Simulation summary

* HfSc2BaO6 (Pmc21, orthorhombic): DFT (r2SCAN) ΔH_f -3.6 eV/atom
* ZrSn3S4Se4 (C2/m): rev-vdW-DF2 ΔH_f -0.6 eV/atom
* VRbN2 (I-42d, tetragonal): MACE-MPA-0 (machine-learned potential) ΔH_f -0.8 eV/atom
* Sn3Ge4 (C2/m, monoclinic): DFT (LDA) (remark: doubtful: it includes the strain energy of another functional's geometry) ΔH_f 0.1 eV/atom
* Cu2YLaS2Te2 (Pc, monoclinic): r²SCAN+SOC ΔH_f -1.4 eV/atom
* GaCoFeTi (F-43m, cubic): MACE-MPA-0 (machine-learned potential) ΔH_f -0.4 eV/atom
* FrNa2Bi (Pmmn): r²SCAN+D3(BJ)-ATM+SOC ΔH_f -0.5 eV/atom
* CrW2MoTa2N6 (C2/m, monoclinic): DFT (r2SCAN) ΔH_f -0.6 eV/atom
* Pt3O4 (Pm-3n, cubic): DFT-PBEsol ΔH_f -0.5 eV/atom; vs experiment: Pt3O4 (phase not stated): formation enthalpy = -39 kcal/mol (298 K)
* Zn2CdPbSe4 (I-4, tetragonal): r²SCAN+SOC (remark: doubtful: it includes the strain energy of another functional's geometry) ΔH_f -0.7 eV/atom
* Na2K3RbAs2 (P3m1, trigonal): DFT (LDA) (remark: doubtful: it includes the strain energy of another functional's geometry) ΔH_f -0.4 eV/atom
* CuTaTi (P4/nmm, tetragonal): MACE-MPA-0 (machine-learned potential) ΔH_f -0.1 eV/atom